DFT results

compound & symmetry & functional & result & measured \\
\hline
CrOF & P21/c & r2SCAN+U & electron density-of-states effective mass 7.6 mₑ; effective conduction band density of states (300 K) 5.3e+20 cm^-3; CB1–CB2 separation within the CBM spin channel 0.00 eV; effective mass (holes) 9.0 mₑ; effective hole mass for density of states calculations 13 mₑ; effective DOS N$_{v}$ (T = 300 K) 1.1e+21 cm^-3 & - \\
Li$_{8}$ZrO$_{6}$ & R-3 & r2SCAN & formation energy relative to the convex hull 0.0 meV atom⁻¹; crystal binding energy relative to isolated atoms 4.74 eV per atom; ρ$_{calc}$ 3.04 g/cm³ & density = 2.99 g/cm³ \\